First-principles data

diamond(111), with one H on each top C atom, after replacing 4.6 H per nm² by F, removal of one surface atom as CF2(g), 0.88 nm² slab cell by HSE06//r²SCAN+rVV10 (remark: not checked against measurements; an upper bound) => removal energy at the easiest site found, with any ligands taken from the surface 9.61 eV
F/InP(110) with 16.3 F atoms nm⁻² adsorbed on the originally clean surface, removal of one surface atom as PF3(g), 1.47 nm² slab cell by rev-vdW-DF2//r²SCAN+rVV10 (remark: not checked against measurements; a rebuilt layer, which a real surface needn't reach; an upper bound) => removal energy at the easiest site found, with any ligands taken from the surface 0.90 eV
initially bare Pd(111), after adsorbing 7.6 Cl per nm², removal of one surface atom as PdCl2(g), 0.79 nm² cell by RPBE//r²SCAN+rVV10 (remark: not checked against measurements; an upper bound; its electronic state is in doubt; r2SCAN+rVV10's magnetism here may be an artefact) => removal energy at the easiest site found, with any ligands taken from the surface 1.17 eV
rearranged form of bare monoclinic ZrO2(001), after adsorbing 5.6 HBr per nm², removal of one surface atom as ZrBr4(g), 1.07 nm² cell by r²SCAN+rVV10 (remark: not checked against measurements; a rebuilt layer, which a real surface needn't reach; an upper bound) => removal energy at the easiest site found, with any ligands taken from the surface 4.19 eV
α-MoO3(010) (initially bare) at a coverage of 10.8 HF/nm², removal of one surface atom as H2O(g), 1.29 nm² slab cell by RPBE//r²SCAN+rVV10 (remark: not checked against measurements; a rebuilt layer, which a real surface needn't reach; an upper bound; the slab may be too thin) => removal energy at the easiest site found, with any ligands taken from the surface 0.52 eV
(11-20) face of 4H-SiC, initially bare, after uptake of 14.9 S per square nanometre, removal of one surface atom as Si(g), 1.07 nm² slab cell by HSE06//r²SCAN+rVV10 (remark: not checked against measurements; a rebuilt layer, which a real surface needn't reach; an upper bound) => removal energy at the easiest site found, with any ligands taken from the surface 5.72 eV
Ge(111) with a full top-site H termination (one H per top Ge atom) after adsorbing 4.8 HCl per nm², removal of one surface atom as GeCl2(g), 1.25 nm² slab cell by RPBE//r²SCAN+rVV10 (remark: not checked against measurements; a rebuilt layer, which a real surface needn't reach; an upper bound) => removal energy at the easiest site found, with any ligands taken from the surface 1.40 eV
Br/GaAs(110) with 11.8 Br atoms nm⁻² adsorbed on the originally clean surface, removal of one surface atom as AsBr3(g), 1.35 nm² slab cell by RPBE//r²SCAN+rVV10 (remark: not checked against measurements; a rebuilt layer, which a real surface needn't reach; an upper bound) => removal energy at the easiest site found, with any ligands taken from the surface 0.37 eV
initially bare AlN(10-10) surface at HCl coverage of 9.7 nm⁻², removal of one surface atom as AlCl3(g), 0.93 nm² slab cell by rev-vdW-DF2//r²SCAN+rVV10 (remark: not checked against measurements; a rebuilt layer, which a real surface needn't reach; an upper bound) => removal energy at the easiest site found, with any ligands taken from the surface 0.74 eV
α-quartz SiO2(0001) with 9.7 F per nm², after adsorption of 4.2 HF per nm², removal of one surface atom as H2O(g), 1.44 nm² slab cell by r²SCAN+rVV10 (remark: not checked against measurements; a rebuilt layer, which a real surface needn't reach; an upper bound) => removal energy at the easiest site found, with any ligands taken from the surface 0.73 eV
fluorinated (111) surface of bixbyite Y2O3 with 3.1 bridging F atoms per nm², following adsorption of 3.1 HF per nm², removal of one surface atom as YF3(g), 1.94 nm² slab cell by rev-vdW-DF2//r²SCAN+rVV10 (remark: not checked against measurements; a rebuilt layer, which a real surface needn't reach; an upper bound) => removal energy at the easiest site found, with any ligands taken from the surface 7.17 eV
F/O/Ru(0001) coadsorption system (15.9 F/nm² added to 1/4 ML of hcp-site O in a 2×2 pattern), removal of one surface atom as RuF2(g), 1.01 nm² slab cell by r²SCAN+rVV10 (remark: not checked against measurements; a rebuilt layer, which a real surface needn't reach; an upper bound) => removal energy at the easiest site found, with any ligands taken from the surface 3.90 eV
initially clean Ag(111) after adsorption of 20.8 O atoms per nm², removal of one surface atom as Ag(g), 0.86 nm² slab cell by RPBE//r²SCAN+rVV10 (remark: not checked against measurements; a rebuilt layer, which a real surface needn't reach; an upper bound; the slab may be too thin) => removal energy at the easiest site found, with any ligands taken from the surface 1.72 eV
initially clean Rh(100) after adsorption of 7.0 F atoms per nm², removal of one surface atom as Rh(g), 1.15 nm² slab cell by RPBE//r²SCAN+rVV10 (remark: not checked against measurements; an upper bound) => removal energy at the easiest site found, with any ligands taken from the surface 5.40 eV
GaN(0001), with NH2 on three in four of the top Ga atoms and NH3 on the rest, after adsorbing 5.7 HCl per nm², removal of one surface atom as GaCl3(g), 1.05 nm² cell by HSE06//r²SCAN+rVV10 (remark: not checked against measurements; a rebuilt layer, which a real surface needn't reach; an upper bound; the polar slab has an unscreened field) => removal energy at the easiest site found, with any ligands taken from the surface 2.66 eV
rearranged form of bare C54-TiSi2(001), after adsorbing 7.7 I per nm², removal of one surface atom as TiI4(g), 1.57 nm² cell by RPBE//r²SCAN+rVV10 (remark: not checked against measurements; a rebuilt layer, which a real surface needn't reach; an upper bound) => removal energy at the easiest site found, with any ligands taken from the surface -1.28 eV